Calculated properties

According to vdW-DF-cx, YSc2AlN4 (P2/m) has a heat of formation of -2.0 eV/atom.
At the DFT-PBEsol level, Na4Li2ZnGa2 (Cm) shows a heat of formation of 0.0 eV/atom.
At the PBE+D3(BJ) level, Sn3S2Se4 (C2/m) shows a heat of formation of -0.4 eV/atom.
At the DFT-PBEsol level, HfZrTiGeO8 (Pmmm) (remark: doubtful: it includes the strain energy of another functional's geometry) shows a heat of formation of -2.9 eV/atom.
According to MACE-MPA-0 (machine-learned potential), LaCeO2Te (I4mm) has a heat of formation of -3.0 eV/atom.
According to MACE-MPA-0+D3(BJ) (machine-learned potential), ordered Hf0.5Zr0.5Br4 (P2) has a heat of formation of -1.7 eV/atom.
According to SevenNet-l3i5 (machine-learned potential), Y3Sb2As (Immm) has a heat of formation of -1.3 eV/atom.
According to DFT-PBEsol, Ge2HfSi3N8 (Pm) (remark: doubtful) has a heat of formation of -0.8 eV/atom.
According to r2SCAN+rVV10, Y3AgAu2Mg3 (Amm2) (remark: doubtful: it includes the strain energy of another functional's geometry) has a heat of formation of -0.4 eV/atom.
At the SevenNet-l3i5+D3(BJ) (machine-learned potential) level, In4Al4As3PSb4 (R3m) shows a heat of formation of -0.2 eV/atom.
According to DFT-r2SCAN, CoCuAl2 (Cmmm) (remark: doubtful: it includes the strain energy of another functional's geometry) has a heat of formation of -0.2 eV/atom.
According to DFT (LDA), AlBN2 (Pmn21) has a heat of formation of -1.4 eV/atom.
According to DFT-r2SCAN, MnW3Co2Ni2 (Fmm2) (remark: doubtful: it includes the strain energy of another functional's geometry) has a heat of formation of 0.2 eV/atom.
According to DFT-r2SCAN, Ba2ZrTiO6 (P4/mmm) has a heat of formation of -3.5 eV/atom.
According to PBEsol+D3(BJ), Mg2PbO4 (Fd-3m) (remark: doubtful: it includes the strain energy of another functional's geometry) has a heat of formation of -2.0 eV/atom.
According to DFT-PBEsol, Ga2AlP2Sb (I-4m2) (remark: doubtful: it includes the strain energy of another functional's geometry) has a heat of formation of -0.3 eV/atom.
According to DFT-PBEsol, AgIr3 (Pm-3m) (remark: doubtful: it includes the strain energy of another functional's geometry) has a heat of formation of 0.5 eV/atom.
According to WC, SnGe5C6 (Cm) (remark: doubtful: it includes the strain energy of another functional's geometry) has a heat of formation of 0.5 eV/atom.
At the DFT-PBE level, scheelite-type silver pertechnetate shows a heat of formation of -1.1 eV/atom.
At the PBEsol+D3(BJ) level, CdMgZn2Se4 (P-42m) (remark: doubtful: it includes the strain energy of another functional's geometry) shows a heat of formation of -0.7 eV/atom.
At the DFT-PBEsol level, Sr4Al6O13 (I-43m) shows a heat of formation of -3.1 eV/atom.
According to DFT-PBE, ordered Sc0.6Al0.4N (C2/m) (remark: doubtful: it includes the strain energy of another functional's geometry) has a heat of formation of -1.8 eV/atom.
At the MACE-MPA-0 (machine-learned potential) level, zinc-blende Sn0.5Ge0.5 shows a heat of formation of 0.0 eV/atom.
According to PET-OMat-S (machine-learned potential), CsCl-type TaW has a heat of formation of -0.1 eV/atom.